Computed values

Compound, Functional, Remark, Allen-Feldman thermal conductivity at 300 K [W/(m K)], Thermal diffusivity at 300 K [mm²/s]
glassy Ge5Sb17Te32Se46 (at.%), r²SCAN+rVV10, a learned potential made the glass; this method failed its lab check; its conductivities tend to be low, 0.143, 0.116
glassy Si0.56Al0.22Zr0.22O1.328N0.375, r²SCAN+rVV10, a learned potential made the glass; this method failed its lab check; its conductivities tend to be low, 0.922, 0.438
amorphous Si73Zr20Ca7 oxynitride with 42% N, r²SCAN+rVV10, a learned potential made the glass; this method failed its lab check; its conductivities tend to be low, 0.863, 0.429
glassy Hf0.59Al0.41O0.735N0.706, r²SCAN+rVV10, a learned potential made the glass; this method failed its lab check; its conductivities tend to be low, 0.779, 0.317
amorphous Si50K29P21 oxide, r²SCAN+rVV10, a learned potential made the glass; this method failed its lab check; its conductivities tend to be low, 0.564, 0.328
glassy (Ta2O5)0.391(SiO2)0.496(Nb2O5)0.113, r²SCAN+rVV10, a learned potential made the glass; this method failed its lab check; its conductivities tend to be low, 0.630, 0.321
glassy Si0.72Ca0.17Mg0.11O0.545N0.784, r²SCAN+rVV10, a learned potential made the glass; this method failed its lab check; its conductivities tend to be low, 1.08, 0.519
glassy Si0.78Al0.22O0.329N1.041, r²SCAN+rVV10, a learned potential made the glass; this method failed its lab check; its conductivities tend to be low, 1.37, 0.649
glassy Zr0.42Al0.3Hf0.28O1.586N0.176, r²SCAN+rVV10, a learned potential made the glass; this method failed its lab check; its conductivities tend to be low, 0.944, 0.374
amorphous As26Se41S33, r²SCAN+rVV10, a learned potential made the glass; this method failed its lab check; its conductivities tend to be low, 0.149, 0.109
glassy (HfO2)0.57(SiO2)0.24(MgO)0.19, r²SCAN+rVV10, a learned potential made the glass; this method failed its lab check; its conductivities tend to be low, 0.754, 0.314
glassy Ge50Se50 (at.%), r²SCAN+rVV10, a learned potential made the glass; this method failed its lab check; its conductivities tend to be low, 0.205, 0.137